Calculated properties

Crystal, Symmetry, Theory, Remark, Net magnetic moment [μB per atom]
Na₃In₂, P4₁32, r2SCAN meta-GGA, -, 0.00
Li₃Ba₂EuBi₃, P6₃/mcm, r2SCAN+rVV10, the magnetic order is undecided, 0.78
Au₂ZrTiO₅, Cm, r2SCAN+U, -, 0.00
Fe₃Al₃Ge₄, Im3̄m, r2SCAN meta-GGA, -, 0.00
Mn₅Ga₂, I4/mmm, DFT (PBEsol), -, 0.00
RuWO₄N, C2/c, r2SCAN+rVV10, -, 0.00
CrSn₃P₄, P4/mmm, r2SCAN+rVV10, -, 0.00
Cu₂Au₄O₃, C2, r2SCAN meta-GGA, the magnetic order is undecided, 0.00
Sr5Ti5O13, P-1, r2SCAN+U, -, 0.00
Sc₃O₅, P6̄m2, r2SCAN meta-GGA, the magnetic order is undecided, 0.12
CuMgFeO₃, P2₁/m, r2SCAN+U, -, 0.00
defect chalcopyrite CdGa2Te4, I-4, r2SCAN meta-GGA, -, 0.00
NdCrS₃, Pnma, r2SCAN meta-GGA, 4f moments left out, 0.00
MgCoGe, P4/nmm, r2SCAN meta-GGA, the magnetic order is undecided, 0.00
CrFeAl, P3m1, r2SCAN meta-GGA, -, 0.19
CsRbSrSi₄, P2₁3, r2SCAN meta-GGA, -, 0.00
kappa-Fe₃AlC, Pm3̄m, DFT (PBEsol), the magnetic order is undecided, 0.26
hexagonal Y₂O₃, P3̄m1, r2SCANh, -, 0.00
PtMoS₄, P4₂/mcm, r2SCAN+rVV10, -, 0.00
BiScTe₃, Pnma, r2SCAN+rVV10, -, 0.00
Bi₄Te₅, R3m, HSE06+D3, -, 0.00
Y12Fe2Ni2CuPb, Immm, r2SCAN meta-GGA, -, 0.00
CsAgF6, Pa-3, r2SCAN meta-GGA, -, 0.00
V6Mo13N20, P-31m, r2SCAN meta-GGA, -, 0.00